Simulation summary

compound, method, remark, result
O-site F dopant in amorphous InGaZnO (In/Ga/Zn = 1/3/6), hybrid DFT (HSE06), a learned potential made the glass; not checked against measurements, "site-to-site standard deviation of the oxygen vacancy filling energy (from ½F₂, charge 0 → +1, E_F at the conduction band minimum) 0.37 eV"
O-site Cl dopant in amorphous InGaZnO (In/Ga/Zn = 5/1/3), HSE06 (relaxed in HSE06), a learned potential made the glass; not checked against measurements; the sites that gave a value needn't be typical, "site-to-site standard deviation of the oxygen vacancy filling energy (from ½Cl₂, charge 0 → +1, E_F at the conduction band minimum) 0.69 eV; site-to-site standard deviation of the oxygen vacancy filling energy (from ½Cl₂, charge +2 → +1, E_F at the conduction band minimum) 1.00 eV"